Relaxed structures from a DFT study of the reaction O-H* + Al(iPr)3 → O-Al(iPr)2* + C3H8 (first ligand exchange) on hydroxylated α-Al2O3(0001), with 15.3 bridging OH per nm²

They can include metastable forms, forms that only their symmetry keeps from distorting, and reference structures, such as a clean host or a free molecule. Many lattices were held, and may come from another functional. Learned potentials proposed many of the starting structures, and made any amorphous part.

A free molecule (1 Al, 9 C and 21 H atoms), relaxed in r2SCAN+rVV10:
31
pbc="F F F"
Al 0.094 0.01 0.13
C -2.515 -0.346 1.482
C -1.131 -0.979 1.319
C -0.429 -1.078 2.687
H -3.115 -0.878 2.233
H -2.443 0.696 1.815
H -3.086 -0.348 0.549
H -1.257 -2.004 0.942
H -0.256 -0.087 3.125
H -1.042 -1.632 3.411
H 0.539 -1.587 2.629
C 1.977 -2.266 -0.164
C 1.581 -0.92 -0.773
C 1.141 -1.106 -2.237
H 2.384 -2.161 0.847
H 2.739 -2.776 -0.77
H 1.119 -2.945 -0.096
H 2.464 -0.264 -0.778
H 1.925 -1.595 -2.831
H 0.907 -0.157 -2.732
H 0.252 -1.744 -2.314
C 1.059 2.638 -0.757
C -0.19 1.934 -0.219
C -1.372 2.133 -1.183
H 0.868 3.701 -0.96
H 1.394 2.191 -1.7
H 1.901 2.584 -0.061
H -0.468 2.41 0.735
H -1.176 1.676 -2.161
H -1.561 3.199 -1.369
H -2.302 1.701 -0.8

A slab (50 Al, 9 C, 42 H and 84 O atoms), relaxed in r2SCAN+rVV10 with the first 35 atoms held:
185
Lattice="12.5758 0 0 -6.2879 10.891 0 0 0 25" pbc="T T F"
Al 0.001 0 6
Al 8.085 1.556 6
Al 3.594 3.112 6
Al -0.897 4.668 6
Al 7.187 6.224 6
Al 2.696 7.78 6
Al -1.796 9.335 6
O 11.002 0.59 6.137
O 1.299 1.069 6.137
O 3.871 1.453 6.137
O 6.511 2.146 6.137
O 9.383 2.625 6.137
O -0.621 3.009 6.137
O 2.019 3.702 6.137
O 4.892 4.181 6.137
O 7.464 4.565 6.137
O -2.472 5.258 6.137
O 0.401 5.737 6.137
O 2.972 6.121 6.137
O 5.612 6.814 6.137
O -4.091 7.293 6.137
O -1.519 7.677 6.137
O 1.121 8.369 6.137
O 3.994 8.848 6.137
O 6.565 9.233 6.137
O -3.37 9.925 6.137
O -0.498 10.404 6.137
O 2.074 10.789 6.137
Al 5.391 1.038 7.002
Al 0.899 2.594 7.002
Al 8.984 4.149 7.002
Al 4.492 5.705 7.002
Al 0.001 7.261 7.002
Al -4.491 8.817 7.002
Al 3.594 10.373 7.002
Al 2.695 0.518 7.28
Al 10.78 2.074 7.279
Al 6.29 3.63 7.278
Al 1.797 5.187 7.278
Al -2.695 6.743 7.277
Al 5.391 8.299 7.279
Al 0.899 9.855 7.277
O 4.276 0.068 8.278
O 6.788 0.558 8.275
O 9.6 0.93 8.276
O -0.215 1.624 8.28
O 2.295 2.123 8.288
O 5.11 2.491 8.28
O 7.87 3.176 8.278
O 10.381 3.669 8.275
O 0.619 4.044 8.284
O 3.378 4.731 8.284
O 5.886 5.222 8.281
O 8.698 5.598 8.276
O -1.116 6.291 8.274
O 1.4 6.78 8.275
O 4.206 7.151 8.277
O 6.97 7.845 8.277
O -3.094 8.338 8.275
O -0.284 8.711 8.276
O 2.48 9.401 8.276
O 4.992 9.893 8.277
O -4.774 10.268 8.277
Al 8.088 1.551 9.149
Al -0.903 4.667 9.144
Al 7.188 6.222 9.149
Al 2.695 7.78 9.147
Al -1.799 9.335 9.149
Al 0.003 0 9.153
Al 3.602 3.111 9.153
Al 5.392 1.035 9.607
Al 0.9 2.596 9.615
Al 8.976 4.145 9.607
Al 4.494 5.705 9.608
Al -0.009 7.271 9.599
Al -4.496 8.815 9.608
Al 3.595 10.369 9.609
O 3.864 1.679 10.449
O 0.195 5.635 10.442
O 8.363 0.118 10.456
O 11.187 0.474 10.466
O 1.111 0.962 10.459
O 6.699 2.03 10.458
O 9.202 2.514 10.46
O -0.617 3.235 10.465
O 2.211 3.618 10.508
O 4.689 4.08 10.494
O 7.458 4.786 10.457
O -2.294 5.14 10.46
O 2.976 6.319 10.472
O 5.799 6.704 10.455
O 8.298 7.184 10.46
O -1.523 7.9 10.457
O 1.311 8.25 10.453
O 3.81 8.731 10.456
O 6.565 9.456 10.462
O -3.186 9.81 10.459
O -0.683 10.295 10.459
Al 2.695 0.508 11.384
Al 10.783 2.067 11.389
Al 6.3 3.621 11.396
Al 1.745 5.212 11.35
Al -2.699 6.738 11.385
Al 5.398 8.292 11.393
Al 0.903 9.847 11.382
Al 12.556 0.015 11.724
Al 8.069 1.569 11.715
Al 3.588 3.103 11.723
Al -0.933 4.68 11.711
Al 7.165 6.239 11.714
Al 2.689 7.793 11.713
Al -1.816 9.35 11.716
O 5.126 2.625 12.547
O 6.944 0.436 12.601
H 4.815 0.602 12.635
O 9.607 1.096 12.565
O -0.422 1.54 12.622
O 2.43 1.999 12.554
H 0.34 2.146 12.643
O 7.666 3.092 12.606
O -2.039 3.55 12.61
H 8.41 3.719 12.649
O 0.629 4.253 12.579
O 6.012 5.115 12.562
O 8.702 5.76 12.56
O -1.326 6.207 12.604
O 1.579 6.641 12.559
H -0.583 6.835 12.617
O 4.224 7.315 12.561
O 6.766 7.757 12.622
O -2.944 8.219 12.599
H 7.522 8.369 12.648
O -0.273 8.871 12.563
O 2.275 9.316 12.602
O 5.14 9.772 12.603
H 3.028 9.933 12.638
O -4.766 10.436 12.567
O -2.221 10.871 12.608
H 4.053 5.218 12.688
O 3.29 4.608 12.855
H 7.332 0.162 13.437
H 2.687 1.756 13.448
H -1.644 3.266 13.44
H -2.566 7.943 13.439
H 5.51 9.493 13.446
H 9.773 1.344 13.475
H 5.322 2.781 13.474
H 0.668 4.623 13.466
H 6.248 4.917 13.472
H 8.857 6.001 13.474
H 1.847 6.42 13.468
H 4.353 7.562 13.48
H -0.121 9.152 13.467
H -4.581 10.665 13.479
H 6.461 3.522 14.599
H 0.261 7.068 14.613
H 1.405 2.684 14.691
H 2.535 8.173 14.678
Al 3.125 4.616 14.802
H 3.761 1.489 14.855
H 5.425 5.766 15.209
H -0.03 5.485 15.315
C 2.161 2.955 15.442
C 0.539 6.414 15.444
C 2.061 6.205 15.514
C 6.026 3.738 15.583
C 4.968 4.855 15.638
C 2.745 7.578 15.575
C 3.065 1.73 15.672
H 3.835 7.499 15.679
H 2.481 0.818 15.875
H 5.63 2.793 15.967
H 6.889 3.988 16.219
H 0.161 6.89 16.36
H 2.389 8.172 16.429
H 2.224 5.748 16.508
H 3.695 1.89 16.554
H 0.612 3.947 16.659
C 1.391 3.188 16.753
H 0.904 2.263 17.095
C 4.753 5.146 17.138
H 4.127 6.019 17.331
H 2.056 3.507 17.564
H 4.283 4.291 17.64
H 5.712 5.316 17.648

A slab (50 Al, 9 C, 42 H and 84 O atoms), relaxed in r2SCAN+rVV10 with the first 35 atoms held:
185
Lattice="12.5758 0 0 -6.2879 10.891 0 0 0 25" pbc="T T F"
Al 0.001 0 6
Al 8.085 1.556 6
Al 3.594 3.112 6
Al -0.897 4.668 6
Al 7.187 6.224 6
Al 2.696 7.78 6
Al -1.796 9.335 6
O 11.002 0.59 6.137
O 1.299 1.069 6.137
O 3.871 1.453 6.137
O 6.511 2.146 6.137
O 9.383 2.625 6.137
O -0.621 3.009 6.137
O 2.019 3.702 6.137
O 4.892 4.181 6.137
O 7.464 4.565 6.137
O -2.472 5.258 6.137
O 0.401 5.737 6.137
O 2.972 6.121 6.137
O 5.612 6.814 6.137
O -4.091 7.293 6.137
O -1.519 7.677 6.137
O 1.121 8.369 6.137
O 3.994 8.848 6.137
O 6.565 9.233 6.137
O -3.37 9.925 6.137
O -0.498 10.404 6.137
O 2.074 10.789 6.137
Al 5.391 1.038 7.002
Al 0.899 2.594 7.002
Al 8.984 4.149 7.002
Al 4.492 5.705 7.002
Al 0.001 7.261 7.002
Al -4.491 8.817 7.002
Al 3.594 10.373 7.002
Al 2.694 0.518 7.281
Al 10.781 2.072 7.279
Al 6.291 3.63 7.277
Al 1.798 5.19 7.28
Al -2.695 6.744 7.274
Al 5.388 8.298 7.281
Al 0.902 9.852 7.278
O 4.275 0.071 8.277
O 6.788 0.558 8.272
O 9.603 0.929 8.275
O -0.214 1.624 8.279
O 2.295 2.125 8.293
O 5.111 2.492 8.283
O 7.872 3.175 8.276
O 10.38 3.668 8.273
O 0.621 4.041 8.285
O 3.38 4.725 8.283
O 5.887 5.219 8.282
O 8.698 5.598 8.273
O -1.124 6.293 8.263
O 1.399 6.782 8.275
O 4.209 7.151 8.277
O 6.971 7.845 8.277
O -3.096 8.34 8.273
O -0.288 8.714 8.271
O 2.482 9.399 8.277
O 4.994 9.892 8.276
O -4.774 10.269 8.277
Al 8.094 1.546 9.146
Al -0.908 4.671 9.135
Al 7.19 6.222 9.147
Al -1.8 9.337 9.145
Al 0 0 9.151
Al 3.602 3.113 9.152
Al 2.699 7.779 9.177
Al 5.396 1.035 9.603
Al 0.901 2.603 9.619
Al 8.978 4.142 9.604
Al 4.494 5.707 9.605
Al -0.011 7.275 9.592
Al -4.498 8.815 9.607
Al 3.595 10.354 9.612
O 3.863 1.681 10.447
O 6.709 2.028 10.45
O 0.162 5.626 10.404
O 1.301 8.249 10.45
O 8.364 0.113 10.456
O 11.19 0.471 10.464
O 1.114 0.967 10.463
O 9.201 2.511 10.458
O -0.622 3.225 10.464
O 2.215 3.628 10.535
O 4.696 4.082 10.506
O 7.463 4.785 10.454
O -2.302 5.135 10.459
O 2.983 6.312 10.451
O 5.804 6.699 10.458
O 8.304 7.185 10.459
O -1.525 7.905 10.451
O 3.8 8.728 10.466
O 6.562 9.455 10.461
O -3.187 9.812 10.458
O -0.683 10.3 10.457
Al 1.693 5.26 11.326
Al 2.694 0.508 11.371
Al 10.781 2.06 11.385
Al 6.316 3.619 11.372
Al -2.682 6.737 11.382
Al 5.371 8.29 11.383
Al 0.913 9.83 11.372
Al 12.554 0.011 11.722
Al 8.073 1.559 11.712
Al 3.6 3.099 11.724
Al -0.939 4.662 11.704
Al 7.174 6.25 11.71
Al -1.814 9.349 11.709
Al 2.616 7.697 11.797
O 5.161 2.587 12.513
O 6.961 0.427 12.616
H 4.827 0.596 12.612
O 9.612 1.086 12.558
O -0.42 1.535 12.626
O 2.458 1.996 12.594
O 7.672 3.088 12.614
O 10.525 3.538 12.607
O 0.612 4.242 12.595
O 6.043 5.107 12.584
O 8.71 5.767 12.563
O -1.299 6.201 12.599
O 1.589 6.527 12.583
H -0.492 6.758 12.615
O 4.237 7.306 12.565
O 6.767 7.762 12.622
O -2.929 8.214 12.607
H 7.52 8.378 12.643
O -0.276 8.892 12.568
O 2.272 9.292 12.621
O 5.14 9.773 12.61
H 3.055 9.872 12.615
O -4.762 10.435 12.56
O -2.219 10.875 12.611
H 0.328 2.155 12.664
H 8.432 3.696 12.651
H 4.178 5.17 12.746
O 3.433 4.548 12.96
H 0.704 4.923 13.279
H 7.413 0.116 13.407
H 2.805 1.659 13.424
H 5.424 2.67 13.43
H -1.631 3.27 13.43
H 6.403 4.852 13.438
H -2.502 7.921 13.418
H -0.154 9.259 13.445
H 5.535 9.478 13.436
H 9.786 1.337 13.465
H 8.866 6.038 13.469
H 4.384 7.585 13.47
H -4.584 10.658 13.474
H 2.18 6.276 14.377
H 1.344 2.87 14.657
H 6.345 3.571 14.729
Al 3.223 4.547 14.748
H 0.296 7.632 14.712
H 2.65 8.577 14.842
H 3.59 1.594 15.092
H 5.378 5.855 15.287
H -0.071 6.016 15.27
C 2.027 6.612 15.449
C 2.019 3.149 15.476
C 0.53 6.902 15.487
C 5.949 3.832 15.717
C 4.907 4.968 15.743
H 3.934 7.66 15.662
C 2.86 7.871 15.65
C 2.857 1.909 15.848
H 2.215 1.04 16.053
H 5.548 2.911 16.152
H 2.257 5.88 16.239
H 6.827 4.102 16.32
H 0.426 4.296 16.466
H 0.236 7.292 16.467
H 2.612 8.347 16.605
C 1.156 3.514 16.688
H 3.434 2.091 16.762
H 0.594 2.639 17.045
C 4.646 5.283 17.226
H 4.005 6.154 17.385
H 1.761 3.863 17.534
H 4.175 4.432 17.732
H 5.588 5.479 17.756

A slab (50 Al, 9 C, 42 H and 84 O atoms), relaxed in r2SCAN+rVV10 with the first 35 atoms held:
185
Lattice="12.5758 0 0 -6.2879 10.891 0 0 0 25" pbc="T T F"
Al 0.001 0 6
Al 8.085 1.556 6
Al 3.594 3.112 6
Al -0.897 4.668 6
Al 7.187 6.224 6
Al 2.696 7.78 6
Al -1.796 9.335 6
O 11.002 0.59 6.137
O 1.299 1.069 6.137
O 3.871 1.453 6.137
O 6.511 2.146 6.137
O 9.383 2.625 6.137
O -0.621 3.009 6.137
O 2.019 3.702 6.137
O 4.892 4.181 6.137
O 7.464 4.565 6.137
O -2.472 5.258 6.137
O 0.401 5.737 6.137
O 2.972 6.121 6.137
O 5.612 6.814 6.137
O -4.091 7.293 6.137
O -1.519 7.677 6.137
O 1.121 8.369 6.137
O 3.994 8.848 6.137
O 6.565 9.233 6.137
O -3.37 9.925 6.137
O -0.498 10.404 6.137
O 2.074 10.789 6.137
Al 5.391 1.038 7.002
Al 0.899 2.594 7.002
Al 8.984 4.149 7.002
Al 4.492 5.705 7.002
Al 0.001 7.261 7.002
Al -4.491 8.817 7.002
Al 3.594 10.373 7.002
Al 2.695 0.519 7.281
Al 10.78 2.073 7.278
Al 6.29 3.63 7.278
Al 1.798 5.189 7.278
Al -2.696 6.743 7.275
Al 5.39 8.299 7.279
Al 0.9 9.854 7.277
O 4.276 0.07 8.281
O 6.787 0.557 8.275
O 9.6 0.929 8.276
O -0.212 1.623 8.276
O 2.297 2.122 8.289
O 5.11 2.49 8.285
O 7.869 3.175 8.279
O 10.376 3.669 8.269
O 0.622 4.045 8.282
O 3.382 4.729 8.284
O 5.889 5.221 8.278
O 8.698 5.598 8.274
O -1.12 6.291 8.267
O 1.399 6.783 8.274
O 4.208 7.15 8.278
O 6.972 7.847 8.276
O -3.094 8.341 8.274
O -0.284 8.712 8.277
O 2.477 9.399 8.277
O 4.993 9.893 8.274
O -4.772 10.27 8.277
Al 0.002 0.001 9.148
Al -0.908 4.666 9.133
Al 7.19 6.223 9.146
Al 8.089 1.548 9.15
Al 3.602 3.11 9.159
Al 2.698 7.781 9.162
Al -1.799 9.337 9.151
Al 5.392 1.033 9.61
Al 0.899 2.599 9.613
Al 8.976 4.143 9.605
Al 4.497 5.705 9.604
Al -0.013 7.275 9.593
Al -4.49 8.818 9.607
Al 3.592 10.363 9.609
O -0.639 3.229 10.433
O 0.181 5.641 10.425
O 5.809 6.698 10.449
O 8.362 0.111 10.458
O 11.191 0.473 10.457
O 1.119 0.973 10.47
O 3.869 1.682 10.467
O 6.702 2.026 10.461
O 9.196 2.511 10.46
O 2.227 3.615 10.5
O 4.704 4.083 10.498
O 7.463 4.785 10.46
O -2.298 5.143 10.456
O 2.97 6.318 10.456
O 8.303 7.184 10.456
O -1.528 7.901 10.451
O 1.307 8.23 10.471
O 3.8 8.732 10.451
O 6.569 9.462 10.455
O -3.184 9.816 10.465
O -0.679 10.292 10.461
Al 1.726 5.229 11.307
Al 2.7 0.515 11.393
Al 10.78 2.065 11.379
Al 6.313 3.616 11.379
Al -2.691 6.74 11.385
Al 5.39 8.302 11.365
Al 0.914 9.832 11.386
Al 12.555 0.018 11.719
Al 8.068 1.558 11.722
Al 3.592 3.121 11.742
Al -0.94 4.675 11.696
Al 7.171 6.25 11.71
Al -1.806 9.348 11.717
Al 2.657 7.736 11.762
O 0.631 4.184 12.454
O 4.265 7.317 12.504
O -0.262 8.851 12.546
O 6.947 0.422 12.603
H 4.836 0.592 12.633
O 9.612 1.091 12.556
O -0.423 1.544 12.614
O 2.466 2.01 12.63
H 0.326 2.165 12.617
O 5.147 2.627 12.55
O 7.669 3.089 12.621
O -2.047 3.548 12.597
H 8.433 3.694 12.648
O 6.044 5.107 12.603
O 8.705 5.768 12.564
O -1.313 6.195 12.61
H -0.556 6.807 12.646
O 6.772 7.771 12.608
O -2.941 8.219 12.591
H 7.529 8.381 12.641
O 2.272 9.286 12.624
O 5.139 9.779 12.595
H 3.044 9.88 12.649
O -4.766 10.448 12.571
O -2.21 10.871 12.621
H 4.246 5.12 12.686
O 1.674 6.52 12.678
O 3.392 4.639 12.844
H 7.317 0.134 13.442
H -1.674 3.278 13.441
H 0.75 4.306 13.405
H 6.43 4.825 13.439
H 4.435 7.538 13.42
H -2.587 7.963 13.448
H 5.504 9.483 13.434
H 9.789 1.312 13.471
H 2.846 1.717 13.464
H 5.349 2.812 13.468
H 8.87 6.026 13.472
H -0.076 9.069 13.46
H -4.632 10.715 13.482
Al 2.44 5.708 14.076
H 1.261 3.388 14.623
H 5.496 6.584 14.838
H 3.382 7.966 14.75
H -0.727 10.522 14.89
H -1.116 7.972 15.028
H -3.044 9.601 14.969
C 1.512 4.288 15.209
H -0.563 4.998 15.276
C 3.377 7.009 15.302
H 0.647 9.619 15.582
H 3.482 3.425 15.652
C 4.824 6.683 15.701
C -0.404 9.894 15.729
C -1.306 8.67 15.856
C -2.78 9.06 15.884
C 0.237 4.687 15.961
H -3.436 8.188 15.967
C 2.581 3.763 16.183
H 4.879 5.742 16.261
H 1.522 7.594 16.324
H 5.252 7.461 16.352
H -0.154 3.861 16.573
H 0.411 5.527 16.64
C 2.556 7.323 16.562
H -0.454 10.51 16.632
H -2.992 9.718 16.733
H 2.211 2.909 16.768
H -1.048 8.111 16.763
H 2.904 4.523 16.899
H 2.993 8.162 17.123
H 2.513 6.475 17.251

A slab (50 Al, 9 C, 42 H and 84 O atoms), relaxed in r2SCAN+rVV10 with the first 35 atoms held:
185
Lattice="12.5758 0 0 -6.2879 10.891 0 0 0 25" pbc="T T F"
Al 0.001 0 6
Al 8.085 1.556 6
Al 3.594 3.112 6
Al -0.897 4.668 6
Al 7.187 6.224 6
Al 2.696 7.78 6
Al -1.796 9.335 6
O 11.002 0.59 6.137
O 1.299 1.069 6.137
O 3.871 1.453 6.137
O 6.511 2.146 6.137
O 9.383 2.625 6.137
O -0.621 3.009 6.137
O 2.019 3.702 6.137
O 4.892 4.181 6.137
O 7.464 4.565 6.137
O -2.472 5.258 6.137
O 0.401 5.737 6.137
O 2.972 6.121 6.137
O 5.612 6.814 6.137
O -4.091 7.293 6.137
O -1.519 7.677 6.137
O 1.121 8.369 6.137
O 3.994 8.848 6.137
O 6.565 9.233 6.137
O -3.37 9.925 6.137
O -0.498 10.404 6.137
O 2.074 10.789 6.137
Al 5.391 1.038 7.002
Al 0.899 2.594 7.002
Al 8.984 4.149 7.002
Al 4.492 5.705 7.002
Al 0.001 7.261 7.002
Al -4.491 8.817 7.002
Al 3.594 10.373 7.002
Al 2.696 0.519 7.277
Al 10.78 2.075 7.277
Al 6.289 3.631 7.278
Al 1.798 5.187 7.279
Al -2.695 6.741 7.278
Al 5.391 8.298 7.28
Al 0.9 9.856 7.278
O 4.28 0.066 8.277
O 6.789 0.56 8.277
O 9.6 0.932 8.274
O -0.213 1.624 8.277
O 2.298 2.114 8.271
O 5.109 2.487 8.275
O 7.869 3.178 8.278
O 10.381 3.669 8.272
O 0.615 4.048 8.278
O 3.374 4.738 8.286
O 5.887 5.225 8.271
O 8.699 5.598 8.274
O -1.111 6.29 8.279
O 1.399 6.787 8.284
O 4.201 7.151 8.286
O 6.971 7.846 8.273
O -3.091 8.337 8.273
O -0.279 8.711 8.283
O 2.474 9.402 8.283
O 4.992 9.895 8.274
O -4.771 10.267 8.272
Al 3.599 3.105 9.146
Al -0.903 4.664 9.145
Al 7.183 6.222 9.147
Al -1.797 9.335 9.144
Al -6.282 10.889 9.15
Al 8.09 1.557 9.151
Al 2.693 7.787 9.16
Al 5.394 1.037 9.609
Al 0.894 2.585 9.601
Al 8.976 4.15 9.607
Al 4.486 5.707 9.612
Al -0.003 7.267 9.604
Al -4.49 8.819 9.603
Al 3.601 10.38 9.606
O 2.207 3.576 10.445
O 5.801 6.703 10.446
O 8.293 7.185 10.449
O 3.813 8.739 10.447
O 6.571 9.462 10.448
O 8.366 0.13 10.451
O 11.194 0.486 10.458
O 1.119 0.961 10.455
O 3.877 1.676 10.458
O 6.697 2.034 10.466
O 9.201 2.523 10.463
O -0.616 3.244 10.456
O 4.705 4.074 10.458
O 7.457 4.788 10.456
O -2.285 5.146 10.451
O 0.224 5.656 10.479
O 2.941 6.348 10.498
O -1.523 7.895 10.463
O 1.304 8.243 10.505
O -3.177 9.816 10.45
O -0.673 10.29 10.464
Al 1.8 5.14 11.344
Al 2.707 0.516 11.387
Al 10.789 2.08 11.391
Al 6.29 3.63 11.393
Al -2.726 6.733 11.375
Al 5.414 8.308 11.378
Al 0.921 9.869 11.372
Al -0.01 0.027 11.72
Al 8.067 1.583 11.723
Al 3.58 3.137 11.716
Al -0.919 4.696 11.713
Al 7.15 6.242 11.716
Al 2.733 7.812 11.745
Al -1.813 9.346 11.701
O 0.636 4.298 12.543
O 4.268 7.319 12.508
O 6.936 0.434 12.597
O 9.609 1.109 12.562
O -0.414 1.551 12.616
O 2.445 2.004 12.577
O 5.108 2.665 12.57
O 7.657 3.099 12.623
O -2.031 3.562 12.602
O 3.148 4.689 12.575
O 6.023 5.114 12.595
H 3.9 5.306 12.616
O 8.685 5.759 12.552
O -1.387 6.195 12.616
O 6.776 7.772 12.605
O -2.957 8.231 12.574
H 7.534 8.38 12.633
O -0.256 8.837 12.578
O 2.306 9.361 12.583
O 5.142 9.79 12.569
H 3.048 9.993 12.606
O -4.755 10.442 12.554
O -2.203 10.861 12.616
H 4.83 0.596 12.652
H 0.347 2.156 12.657
H 8.404 3.722 12.654
H -0.753 6.918 12.654
H 0.855 7.457 12.874
O 1.619 6.842 12.953
H 7.304 0.163 13.444
H -1.652 3.302 13.448
H 4.454 7.416 13.444
H 5.415 9.515 13.448
H 9.78 1.339 13.477
H 2.753 1.758 13.453
H 5.272 2.903 13.484
H 0.798 4.547 13.459
H 6.379 4.86 13.451
H 8.881 5.983 13.462
H -2.678 8.024 13.471
H -0.187 9.174 13.48
H -4.586 10.646 13.474
H 2.228 3.519 14.489
H 3.816 8.925 14.647
H -1.227 7.417 14.679
H 4.295 6.239 14.832
Al 1.771 6.679 14.937
H 0.92 9.072 14.863
H -0.015 4.766 15.031
H 5.346 8.346 15.369
C 1.786 3.66 15.476
C 3.697 6.875 15.507
C -0.891 8.053 15.506
C 0.638 8.25 15.549
C 4.246 8.318 15.452
H -1.445 9.005 15.467
C 0.936 4.937 15.57
H 1.207 2.759 15.732
H 2.615 3.709 16.19
H -1.226 7.55 16.418
H 4.003 8.842 16.381
C 3.963 6.328 16.918
C 0.517 5.112 17.041
H 3.721 5.266 17.009
C 1.006 8.755 16.953
H 2.051 9.063 17.023
H -0.2 5.923 17.184
H 5.018 6.449 17.207
H 0.391 9.617 17.252
H 0.054 4.195 17.434
H 1.381 5.325 17.68
H 3.369 6.862 17.669
H 0.846 7.978 17.709

A slab (50 Al, 9 C, 42 H and 84 O atoms), relaxed in r2SCAN+rVV10 with the first 35 atoms held:
185
Lattice="12.5758 0 0 -6.2879 10.891 0 0 0 25" pbc="T T F"
Al 0.001 0 6
Al 8.085 1.556 6
Al 3.594 3.112 6
Al -0.897 4.668 6
Al 7.187 6.224 6
Al 2.696 7.78 6
Al -1.796 9.335 6
O 11.002 0.59 6.137
O 1.299 1.069 6.137
O 3.871 1.453 6.137
O 6.511 2.146 6.137
O 9.383 2.625 6.137
O -0.621 3.009 6.137
O 2.019 3.702 6.137
O 4.892 4.181 6.137
O 7.464 4.565 6.137
O -2.472 5.258 6.137
O 0.401 5.737 6.137
O 2.972 6.121 6.137
O 5.612 6.814 6.137
O -4.091 7.293 6.137
O -1.519 7.677 6.137
O 1.121 8.369 6.137
O 3.994 8.848 6.137
O 6.565 9.233 6.137
O -3.37 9.925 6.137
O -0.498 10.404 6.137
O 2.074 10.789 6.137
Al 5.391 1.038 7.002
Al 0.899 2.594 7.002
Al 8.984 4.149 7.002
Al 4.492 5.705 7.002
Al 0.001 7.261 7.002
Al -4.491 8.817 7.002
Al 3.594 10.373 7.002
Al 2.696 0.519 7.277
Al 10.78 2.075 7.278
Al 6.289 3.631 7.278
Al 1.797 5.187 7.28
Al -2.695 6.741 7.278
Al 5.391 8.299 7.279
Al 0.9 9.856 7.278
O 4.281 0.066 8.278
O 6.789 0.559 8.278
O 9.599 0.932 8.274
O -0.213 1.625 8.278
O 2.298 2.115 8.272
O 5.109 2.487 8.275
O 7.869 3.178 8.278
O 10.381 3.669 8.273
O 0.615 4.049 8.28
O 3.374 4.737 8.286
O 5.886 5.225 8.271
O 8.699 5.598 8.274
O -1.11 6.29 8.28
O 1.398 6.786 8.282
O 4.202 7.151 8.283
O 6.971 7.847 8.273
O -3.091 8.337 8.273
O -0.279 8.71 8.283
O 2.475 9.402 8.281
O 4.992 9.896 8.274
O -4.771 10.268 8.272
Al 3.598 3.105 9.148
Al -0.904 4.664 9.149
Al 7.183 6.221 9.146
Al -1.797 9.334 9.145
Al 0.007 0 9.15
Al 8.089 1.557 9.151
Al 2.694 7.785 9.153
Al 5.393 1.036 9.609
Al 0.895 2.589 9.604
Al 8.977 4.149 9.608
Al 4.486 5.706 9.611
Al -0.003 7.265 9.604
Al -4.49 8.819 9.602
Al 3.602 10.382 9.605
O -2.285 5.147 10.448
O 5.801 6.703 10.444
O 8.292 7.184 10.448
O 3.815 8.741 10.443
O 6.572 9.464 10.448
O 8.367 0.128 10.453
O 11.194 0.487 10.458
O 1.119 0.963 10.457
O 3.877 1.676 10.457
O 6.696 2.031 10.467
O 9.198 2.52 10.461
O -0.615 3.245 10.461
O 2.205 3.58 10.453
O 4.704 4.075 10.46
O 7.456 4.787 10.456
O 0.223 5.656 10.483
O 2.943 6.348 10.491
O -1.522 7.894 10.464
O 1.305 8.245 10.5
O -3.176 9.815 10.45
O -0.672 10.288 10.467
Al 2.707 0.516 11.386
Al 10.786 2.081 11.394
Al 6.289 3.629 11.392
Al 1.797 5.148 11.36
Al -2.727 6.73 11.373
Al 5.417 8.31 11.375
Al 0.922 9.866 11.371
Al -0.011 0.031 11.721
Al 8.065 1.581 11.723
Al 3.577 3.14 11.719
Al -0.916 4.695 11.72
Al 7.148 6.242 11.715
Al 2.741 7.814 11.727
Al -1.814 9.343 11.703
O 4.269 7.317 12.5
O 6.937 0.428 12.599
H 4.834 0.592 12.649
O 9.607 1.106 12.564
O -0.419 1.553 12.619
O 2.455 1.997 12.582
O 5.108 2.664 12.57
O 7.655 3.097 12.623
O -2.053 3.568 12.582
H 8.406 3.718 12.648
O 0.635 4.299 12.565
O 3.15 4.689 12.586
O 6.022 5.113 12.595
H 3.907 5.302 12.617
O 8.681 5.76 12.552
O -1.392 6.193 12.618
O 6.774 7.773 12.604
O -2.961 8.231 12.571
H 7.532 8.382 12.633
O -0.256 8.824 12.583
O 2.302 9.349 12.587
O 5.14 9.79 12.57
H 3.043 9.982 12.615
O -4.758 10.443 12.557
O -2.199 10.857 12.617
H 0.334 2.169 12.659
H -0.77 6.925 12.665
H 0.847 7.434 12.821
O 1.611 6.816 12.892
H 7.31 0.159 13.444
H 2.809 1.746 13.44
H 6.384 4.857 13.448
H 4.461 7.414 13.435
H 5.421 9.512 13.446
H 9.787 1.335 13.477
H 5.273 2.905 13.483
H -1.732 3.354 13.463
H 0.819 4.558 13.483
H 8.877 5.985 13.462
H -2.701 8.029 13.474
H -0.18 9.157 13.486
H -4.598 10.673 13.473
H 3.774 8.848 14.635
H 1.776 2.952 14.678
H -1.302 7.383 14.651
H -0.466 3.521 14.821
H 4.304 6.166 14.79
Al 1.764 6.554 14.833
H 0.849 8.942 14.963
H 3.1 3.844 15.413
H -1.078 5.07 15.422
C 4.2 8.232 15.436
H 5.3 8.278 15.37
C 2.047 3.573 15.537
C 3.675 6.777 15.461
C -0.338 4.285 15.599
C 1.114 4.79 15.59
C -0.922 7.841 15.568
C 0.602 8.048 15.568
H -1.475 8.776 15.754
H 1.959 2.942 16.434
H -1.198 7.157 16.378
H 3.938 8.739 16.369
H -0.593 3.785 16.544
H 1.264 5.247 16.591
C 3.93 6.224 16.873
H 3.707 5.158 16.96
C 1 8.407 17.007
H 2.042 8.72 17.093
H 4.979 6.363 17.175
H 0.38 9.223 17.409
H 3.319 6.743 17.619
H 0.862 7.552 17.68
